Simulation summary

NiMnFeNbO6 in R3; HSE06 hybrid DFT; calculated band-gap energy: 2.4 eV
Ba2 Ge2 Mg1 O7 in P4̄2₁m; HSE06 hybrid DFT; net spin moment: 0.0 Bohr magnetons per atom
LiNbO3-type LiTaO₃, (022̄1) surface plane; r2SCAN meta-GGA; E_surf: 1.4 J/m²
Ac2 O5 Ti1 in P2₁/c; r2SCAN meta-GGA; shear modulus μ: 40 GPa; modulus of elasticity: 107 GPa